First-principles data

Q: What does SevenNet-l3i5 (machine-learned potential) give for Co2Ag2AlBi [P3m1]?
A: The wavenumber of the lowest-lying optical phonon at the Brillouin zone centre (negative if imaginary) is 48.61 cm-1.

Task: estimate the PET-OMAD-S (machine-learned potential) result for In4Ga2N3As3 [Cm].
Answer: bulk modulus K 86 GPa

Task: estimate the BLYP result for barium titanium oxide (BaTiO₃) [Pm3̄m, cubic] (at the lattice parameters of SrTiO₃).
Answer: calculated energy band gap 1.8 eV
Experimentally, unstrained BaTiO3 (Pm-3m) has a band gap of 3.41 eV (thermal gap from high-temperature equilibrium conductivity (above 600 C), conductivity minimum vs PO2).

Q: What does rev-vdW-DF2 give for Ge2SSe [Pmn21] (+2.4% biaxial strain in the (010) plane, other dimensions held)?
A: The strain-induced change in total energy is 6.908 meV per atom and the average in-plane stress (tensile positive) is 2.082 GPa.

Q: What does LDA give for zinc-blende AlP [F4̄3m, cubic] ((001) in-plane biaxial strain of -0.8%)?
A: The CBM effective mass is 0.33 m_e.

Q: What does SevenNet-l3i5 (machine-learned potential) give for zirconium nitride (Zr₃N) [P6₃22, hexagonal]?
A: The V/N is 18 Å³/atom.

Q: What does GFN1-xTB (tight binding) give for AlInGa₂P₃As [Ima2, orthorhombic]?
A: The total energy with respect to the Pm-ordered phase is -5.200 meV per atom.

Task: estimate the r²SCAN result for titanium tin carbide (Ti₅SnC₆) [C2/m, monoclinic] (at the lattice parameters of Ti₅SnN₆).
Answer: electronic DOS in a window of about ±0.4 eV centered on the Fermi energy 0.168 states/eV per atom